{"compound": "BiLa4Sb3Y4", "space_group": "I4mm, no. 107", "method": "PET-MAD-S 1.6 (machine-learned potential)", "formation energy [eV per atom]": -0.97}